Computed values

| formula | space group | system | functional | calculated smallest direct gap [eV] |
|---|---|---|---|---|
| CuBOSe | Cc | P = 3 GPa | HISS+SOC | 3.096 |
| Ga₂S₂Se | Imm2 | - | M06-SX | 2.128 |
| TiSiN₂O | Cc | - | SCAN0 | 4.751 |
| BaAl2Se2Te2 | Cccm | +1% uniaxial strain along [100] | GGA-PBEsol | 2.486 |